Calculated properties

AlCu2IrSc4(10-10) slab in R-3m, rhombohedral, 5.3 Å thick film
functional: LDA
remark: doubtful: it includes the strain energy of another functional's geometry
surface energy: 1.92 J/m2

Pd4YSr3 in Cm, monoclinic
functional: MS0
remark: doubtful: it includes the strain energy of another functional's geometry
formation energy: -0.61 eV/atom

AlCaSi in I41md, tetragonal, Sb dopant on a Si site, 1 of 10 replaced
functional: SevenNet-0 (machine-learned potential)
substitution energy: -0.09 eV

CuHg2BSe4 in I-4, Cd substituting for Cu, 1 in 5
functional: PBEsol+D3
remark: doubtful: it includes the strain energy of another functional's geometry
substitution energy: 0.02 eV

CoZrSi in P21/m, monoclinic
functional: HSE06
remark: doubtful: it includes the strain energy of another functional's geometry
formation energy: -0.68 eV/atom

Bi2In5Te in Fmm2, orthorhombic, neutral Bi-on-Te antisite, 32-atom simulation cell
functional: LDA
density of states within about 0.4 eV of the Fermi level: 0.443 states/eV per atom

MgCd2HgTe4 in Pm, S substituting for Te (next to 1 Cd, 2 Hg and 1 Mg), 1 in 16
functional: AM05
calculated widest gap near the Fermi level: 0.598 eV
calculated gap between filled and empty levels: 0.598 eV

SnPb7Se3Te5 in P1, triclinic, Sb dopant on a Pb site (site 2 of 7), 1 of 14 replaced
functional: rSCAN
remark: doubtful: it includes the strain energy of another functional's geometry
substitution energy: 1.68 eV

Mn4Co3Ni in P4/mmm, (110) surface, 8.0 Å film
functional: HSE06
remark: doubtful: it includes the strain energy of another functional's geometry
surface energy: 1.32 J/m2

Mg2NaRbP2 in P4mm, tetragonal
functional: PET-OMat-S+D3(BJ) (machine-learned potential)
elastic constant C44: 9.96 GPa
Poisson's ratio (Hill average): 0.247

Sb4S2SeTe3 in Cm, monoclinic, freestanding sheet, N = 3 layers
functional: r²SCAN+D3(BJ)
mean distance to the nearest neighbour: 2.792 Å
height between the outermost atoms: 27.07 Å
mean spacing of the layers: 9.948 Å

TiNb4Ge3 in I4/mcm
functional: HSE06
density of states within about 0.4 eV of the Fermi level: 0.482 states/eV per atom

Al4Ni3Ru3Nb2 in P1, triclinic, neutral vacant Al site (next to 5 Al, 1 Nb, 4 Ni and 4 Ru), vs. pure elements, 36 atoms/cell
functional: r²SCAN+rVV10
formation energy: 2.90 eV

InAg5Sr(100) slab in I-4m2, tetragonal, 3.6 Å thick film
functional: r²SCAN
mean distance to the nearest neighbour: 2.838 Å
distance between the film's outermost nuclei: 2.737 Å
shortest distance between two atoms: 2.737 Å

NbWMo in C2/m, (100) surface, 7.8 Å film
functional: HSE06
calculated band gap: 0.00 eV

Sr2MgRhO6 in R-3, Cl substituting for O, 1 in 18
functional: r²SCAN
remark: not the ground state; doubtful
substitution energy: 0.69 eV